| Compound | Space group | Case | Method | Remark | Result | expt. |
|---|---|---|---|---|---|---|
| C₅H₄Br₂OS₂ | C2/c | at a pressure of 3 GPa | GW (G0W0 from PBE) | - | calculated bandgap energy 3.74 eV | - |
| Heusler LuNi2Sn | Fm-3m | on the lattice of UNi2Sn | N12 | - | near-Fermi-level density of states (DOS, window half-width ≈ 0.2 eV) 0.631 states/eV per atom; mean magnitude of the group velocity on the Fermi surface 4.015 10⁵ m/s; max. atomic spin moment ms 0.000 Bohr magnetons | - |
| ordered Mg₀.₂₅Hg₀.₇₅S | R3m | (0001) plane strained biaxially by +0.8% | r2SCAN | - | average volume per atom 25.4 Å^3/atom | - |
| Be₃MgSeTe₃ | R3m | - | PBEsol | - | average electron effective mass 0.37 m₀ | - |
| Zr₄C₃P | R3̄m | - | PET-OMat-S (machine-learned potential) | - | average volume per atom 14.4 Å^3/atom | - |
| SrCaBi4O8 | Cm | - | HSE06+D3 | - | calculated bandgap energy 3.90 eV | - |
| chalcopyrite AlCuS₂ | I4̄2d | +1% equibiaxial strain in (001), other strain components zero | HSE06 | - | calculated bandgap energy 3.10 eV | unstrained AlCuS2 (I-42d): band gap = 3.58 eV (single crystal, A exciton series limit, low temperature, exciton reflectivity) |
| ordered Mg₀.₆Hg₀.₄S | I4̄m2 | same cell size and shape as Mg₃Hg₂Se₅ | mTASK | - | calculated bandgap energy 1.81 eV | - |
| Y2MnCu4As3 | P-4m2 | - | PBEsol | - | near-Fermi-level density of states (DOS, window half-width ≈ 0.2 eV) 0.490 states/eV per atom; spin polarisation near the Fermi level -39.14 %; max. atomic spin moment ms 3.462 Bohr magnetons | - |
| OsBaF₆ | R3̄m | at a pressure of 2.5 GPa | PBEsol | doubtful: the result may have an error that comes from the set-up or the analysis | max. atomic spin moment ms 1.141 Bohr magnetons | - |
| MnGa₄CuSe₈ | R3m | (0001) plane strained biaxially by +3% | r2SCAN | - | net spin moment 0.28 Bohr magnetons per atom | - |
| CoRh₄Ti₅ | P4/mmm | - | PET-OMat-S (machine-learned potential) | - | Hill shear modulus 53.44 GPa; Hill Young's modulus EH 145.8 GPa; elastic stiffness c11 261.1 GPa; elastic stiffness c12 121.3 GPa; elastic stiffness c13 151.0 GPa; elastic stiffness c33 233.9 GPa | - |
| MoZr₄C₄ | I4/m | - | PBEsol | without LO-TO splitting | maximum zone-center phonon frequency (no LO-TO splitting) 667 cm⁻¹ | - |
| ScInNa₂Se₄ | I4̄ | - | AM05 | doubtful: it relaxed to a cell whose proportions differ from the given one's by over 8% | average volume per atom 30.8 Å^3/atom | - |
| BaCuZnGe2 | I-4m2 | - | HSE12 | - | average volume per atom 20.9 Å^3/atom | - |
| GeCN₂ | P6₃/mmc | - | HSE06 | - | calculated bandgap energy 0.90 eV | - |
| GaCdCo₂Ir₂Ti₂ | P4̄m2 | same cell size and shape as Ti₂Ir₂Co₂ZnGa | PBEsol | - | polycrystalline transverse sound velocity 1.986 km/s; Debye temperature (elastic) 284.6 K | - |
| PtTa₃ | Cmmm | at a pressure of 8 GPa | PBEsol+SOC | - | near-Fermi-level density of states (DOS, window half-width ≈ 0.2 eV) 0.939 states/eV per atom; mean magnitude of the group velocity on the Fermi surface 3.868 10⁵ m/s | - |
| HfZr₂S₄Se₂ | Cm | - | HSE06+D3(BJ) | - | calculated bandgap energy 1.47 eV | - |
| Cd₇S₂Se₂Te₃ | C2/m | - | PET-OMat-S (machine-learned potential) | - | lowest Γ-point phonon frequency excluding acoustic modes (imaginary reported as negative) -39.91 cm⁻¹ | - |
| BaZnBiH | P3m1 | - | HSE06 | - | calculated minimum vertical band gap 1.145 eV | - |
| AlFeLa₂Se₆ | Fm3̄m | - | HSE06 | doubtful: the run may have ended in a false, metastable or unconverged electronic or spin state | calculated bandgap energy 0.00 eV | - |
| PdAlCl6 | P-1 | - | r2SCAN | - | average volume per atom 21.0 Å^3/atom | - |
| NiCr₃ | Pm3̄n | (001) plane strained biaxially by +1% | r²SCAN+rVV10 | - | near-Fermi-level density of states (DOS, window half-width ≈ 0.2 eV) 1.411 states/eV per atom; strain energy 3.725 meV per atom; average of the two in-plane principal stresses (tension taken as positive) 5.415 GPa | - |